We ran r2SCAN meta-GGA on CaYSc2S4 (P2/m) and found that its VLT (10 nm film) is 82 %, its width of the energy range where the principal components of Re ε differ in sign is 0.00 eV and its average interband dielectric loss factor ε″ over the 800–2500 nm band is 11.

We ran r2SCAN+rVV10 on Cs2SrInSb2 (Ibam) and found that its VLT (10 nm film) is 48 %, its width of the energy range where the principal components of Re ε differ in sign is 0.40 eV and its average interband dielectric loss factor ε″ over the 800–2500 nm band is 3.6.

We ran r2SCAN+rVV10 on GeSe<sub>2</sub>F<sub>5</sub> (C2/m) and found that its VLT (10 nm film) is 90 %, its width of the energy range where the principal components of Re ε differ in sign is 0.93 eV and its average interband dielectric loss factor ε″ over the 800–2500 nm band is 0.00.

When CaC (C2/m) is calculated with r2SCAN+rVV10, the VLT (10 nm film) is 73 %, the width of the energy range where the principal components of Re ε differ in sign is 0.63 eV and the average interband dielectric loss factor ε″ over the 800–2500 nm band is 10.